{"compound": "tetragonal AlGaAs2 (112) [zincblende (110)]/tetragonal Si3Ge (112) [diamond structure (110)] interface", "method": "r2SCAN+rVV10 with HSE06 band edges", "remark": "not checked against measurements", "valence band offset Ev(film) − Ev(substrate) [eV]": -0.42, "conduction band offset Ec(film) − Ec(substrate) [eV]": 0.51}
{"compound": "P-4m2 InGaSb2(001) [zincblende (100)] on I-42d CuInTe2(001), fit 3", "method": "r2SCAN+rVV10 with HSE06 band edges", "remark": "not checked against measurements", "valence band offset Ev(film) − Ev(substrate) [eV]": 0.15, "conduction band offset Ec(film) − Ec(substrate) [eV]": -0.57}
{"compound": "P42/nmc HfO2(100) on R-3c Fe2O3(01-12)", "method": "r2SCAN+rVV10", "work per unit area to separate the interface into two free surfaces [J/m^2]": 1.97, "minimum atom–atom distance between film and substrate [Å]": 1.88, "potential step due to the interface dipole [eV]": -0.86}
{"compound": "WGe2 on CdZnTe2(001)", "method": "r2SCAN with HSE06 band edges", "remark": "this method failed a lab check: a barrier's change between two contacts on one III–V crystal; this method failed a lab check: a barrier's change between two nitrides or other such compounds on Si or Ge", "ΦBn [eV]": 0.57, "ΦBp [eV]": 0.91}
{"compound": "Im-3m Fe(100) on F-43m YNiSb(100)", "method": "r2SCAN+rVV10", "minimum atom–atom distance between film and substrate [Å]": 2.36, "potential step due to the interface dipole [eV]": 0.26}
{"compound": "hexagonal Ta2AlC (0001)/monoclinic HfZrO4 (001) [ferroelectric hafnia (100)] interface", "method": "r2SCAN+rVV10 with HSE06 band edges", "remark": "this method failed a lab check: a barrier's change between two metals on one substrate", "ΦBn [eV]": 1.19, "ΦBp [eV]": 4.53}
{"compound": "cubic AlSb (100) with a cubic ScAl3 (100) overlayer", "method": "r2SCAN+rVV10", "remark": "this method failed a lab check: work of separation", "work per unit area to separate the interface into two free surfaces [J/m^2]": 1.33}
{"compound": "InxGa1−xP (x = 0.8125)/InxAl1−xAs (x = 0.625) heterojunction on InP(001)", "method": "HSE06 + spin-orbit coupling", "conduction band offset Ec(second layer) − Ec(first layer) [eV]": -0.009, "valence band offset Ev(first layer) − Ev(second layer) [eV]": -0.210, "calculated band gap Eg of the first layer [eV]": 1.368, "calculated band gap Eg of the second layer [eV]": 1.149}
{"compound": "monoclinic Al2O3 (100)/orthorhombic PdSe2 (001) interface", "method": "r2SCAN+rVV10 with HSE06 band edges", "valence band offset Ev(film) − Ev(substrate) [eV]": -2.63}
{"compound": "tetragonal MgF2 (110) with an orthorhombic Ba2ZnAs2 (110) overlayer", "method": "r2SCAN+rVV10", "work per unit area to separate the interface into two free surfaces [J/m^2]": 0.34, "minimum atom–atom distance between film and substrate [Å]": 2.65, "potential step due to the interface dipole [eV]": -0.78}
{"compound": "wurtz-stannite Cu2CdSiS4 (010) with a hexagonal LaCu2 (0001) overlayer", "method": "r2SCAN+rVV10", "remark": "this method failed a lab check: work of separation", "work per unit area to separate the interface into two free surfaces [J/m^2]": 1.17}
{"compound": "tetragonal CsN3 (100) with a cubic CeO2 (111) overlayer", "method": "r2SCAN+rVV10", "work per unit area to separate the interface into two free surfaces [J/m^2]": 0.41, "minimum atom–atom distance between film and substrate [Å]": 2.73, "potential step due to the interface dipole [eV]": 0.90}
{"compound": "hexagonal ZnS (10-10) [4H polytype] with a hexagonal LaCu2 (10-10) overlayer", "method": "r2SCAN+rVV10", "remark": "this method failed a lab check: work of separation", "work per unit area to separate the interface into two free surfaces [J/m^2]": 1.70}
{"compound": "InAs1−xPx (x = 0.75)/InxAl1−xAs (x = 0.625) heterojunction on InP(001)", "method": "HSE06 + spin-orbit coupling", "conduction band offset Ec(second layer) − Ec(first layer) [eV]": 0.171, "valence band offset Ev(first layer) − Ev(second layer) [eV]": -0.116, "calculated band gap Eg of the first layer [eV]": 1.094, "calculated band gap Eg of the second layer [eV]": 1.149}
{"compound": "ZrSSe/MoxW1−xSe2 (x = 0.25) van der Waals heterostructure", "method": "r2SCAN+rVV10 with HSE06 band edges", "conduction band offset Ec(top layer) − Ec(bottom layer) [eV]": -1.291}
{"compound": "AlGaAs2 (001) contacted by α-FeSi2", "method": "r2SCAN with HSE06 band edges", "remark": "this method failed a lab check: a barrier's change between two contacts on one III–V crystal; this method failed a lab check: a barrier's change between two nitrides or other such compounds on Si or Ge", "ΦBn [eV]": 1.05, "ΦBp [eV]": 0.69}
{"compound": "Fd-3m C(111) on P-3m1 La2O3(0001)", "method": "r2SCAN+rVV10 with HSE06 band edges", "valence band offset Ev(film) − Ev(substrate) [eV]": 2.53, "conduction band offset Ec(film) − Ec(substrate) [eV]": 2.56}
{"compound": "film of TiN (001) on KTaO3 (110)", "method": "r2SCAN+rVV10", "remark": "this method failed a lab check: a work of adhesion's change between two substrates", "reversible work per unit area to separate the interface into two free surfaces [J/m^2]": 0.93, "metal–substrate work of adhesion Wa (not exceeding 2σ_metal) [J/m^2]": 0.93, "contact angle [degrees]": 119}
{"compound": "Fm-3m HfO2(110) on Fm-3m Ni(110)", "method": "r2SCAN+rVV10", "remark": "it rests on a soft mode; an idealized interface; this method failed its lab check", "static (relaxed-ion) inverse interfacial capacitance [m²/F]": 1.3, "relaxed-ion equivalent oxide thickness change ΔEOT [Å]": 0.4}
{"compound": "tetragonal MoO2 (101)/cubic ZnSe (110) interface", "method": "r2SCAN+rVV10 with HSE06 band edges", "remark": "this method failed a lab check: a barrier's change between two metals on one substrate", "ΦBn [eV]": 0.53, "ΦBp [eV]": 1.81}
{"compound": "P63/mmc RhTe(10-10) on Fm-3m Ag(110)", "method": "r2SCAN+rVV10", "work per unit area to separate the interface into two free surfaces [J/m^2]": 1.51, "minimum atom–atom distance between film and substrate [Å]": 2.81, "contact potential difference Φ(film) − Φ(substrate) [eV]": 0.58}
{"compound": "monoclinic Cu2GeSe3 (010) with a cubic NiAl (110) overlayer", "method": "r2SCAN+rVV10", "remark": "this method failed a lab check: work of separation", "work per unit area to separate the interface into two free surfaces [J/m^2]": 1.38}
{"compound": "film of Al (111) on SrO (001)", "method": "r2SCAN+rVV10", "metal–substrate distance [Å]": 2.60}
{"compound": "cubic CaSe (100)/layered antiperovskite Na4OI2 (001) interface", "method": "r2SCAN+rVV10 with HSE06 band edges", "valence band offset Ev(film) − Ev(substrate) [eV]": 0.59, "conduction band offset Ec(film) − Ec(substrate) [eV]": -0.28}